{"compound": "HfZr2TiO8", "space_group": "Cm", "method": "DFT (PBEsol)", "conduction-band effective mass [m_0]": 0.92}